Computed values

Task: estimate the PBEsol on r²SCAN+rVV10 geometries result for a freestanding HfO2 membrane with (011) faces and 8 cation layers, derived from the polar oIII polymorph (Pca2_1) (polar axis along c, 2 H2O adsorbed on each surface and 1 H⁺ transferred from the positive to the negative surface per 37 Å² cell) (remark: not checked against measurements; the bare film is only metastable).
Answer: ΔE per cell for H2O uptake by the bare film (ΔE < 0 is favorable) -7.065 eV

Task: estimate the DD-r²SCAN result for Cl on O's site next to F on O's site in α-Al2O3 in R-3c (in its lowest form at each charge) (remark: not checked against measurements).
Answer: lowest eigenvalue of the elastic dipole tensor in charge state -2, with the Fermi level at the VBM (positive for lattice expansion) 24.5 eV, intermediate principal component of the defect elastic dipole in charge state -2, Fermi energy at the valence-band maximum, positive for a defect that expands the host 48.2 eV and highest elastic dipole principal value for the defect with charge -2, Fermi level at the top of the valence band (expansion positive) 71.4 eV

Task: estimate the ωB97M-V//ωB97X-D3(BJ) result for the dissociation of PH2(NiPr2) into PH(NiPr2) and H in the gas phase (remark: not checked against measurements).
Answer: ΔE_diss(0 K) 3.09 eV

Q: What does RPBE//r²SCAN+rVV10 give for the reaction H2S(g) → S(surface) + H2(g) on clean Nb(110) surface after uptake of 1.1 S atoms/nm² (lateral cell area of 0.92 nm²) (remark: r2SCAN+rVV10 missed its lab check)?
A: The average ΔE of reaction over the coverage range from zero to the present coverage is -2.94 eV.